DFT results

At the r2SCAN+rVV10 level, F-substituted TiO<sub>2</sub>-terminated tetragonal SrTiO<sub>3</sub>(001), initially bare, with 7.4 O per nm² each swapped for 2 F (surface unit cell of 1.21 nm²) (remark: a rebuilt layer, which a real surface needn't reach; the slab may be too thin) shows a mean net atomic charge (Bader) before modification, surface Sr that gains 1 added F neighbours of 1.62 e, a mean Bader charge of surface Sr bonded to 1 added F, after modification of 1.62 e, an average initial length of the Sr–O back bonds left unbroken by the modification, for surface Sr atoms that bond to 1 added F of 2.699 Å and a mean Sr–O back-bond length after modification, intact back bonds of surface Sr bonded to 1 added F of 2.720 Å.